{"formula": "monoclinic Co7Pt3Fe2", "sg": "C2/m, No. 12", "xc": "r2SCAN", "ΔE_f [eV per atom]": -0.16}
{"formula": "wurtzite LiBr", "sg": "P63mc, No. 186", "experiment": "LiBr (Fm-3m): band gap = 7.9 eV", "xc": "PBEsol0", "calculated VBM–CBM gap [eV]": 6.57}
{"formula": "monoclinic In5Cu2Ag", "sg": "Cm, No. 8", "case": "under biaxial strain of -1.6% in the (001) plane", "xc": "PET-OMAD-S (machine-learned potential)", "energy difference ΔE with respect to the unstrained lattice [meV/atom]": 2.335, "average in-plane stress (tensile positive) [GPa]": -1.159}
{"formula": "Y2O", "sg": "P-3m1", "case": "on the lattice of Sc2O", "xc": "PBEsol", "C13 [GPa]": 145.4, "C33 [GPa]": 251.8, "C44 [GPa]": 11.84, "Hill-averaged Poisson ratio": 0.410}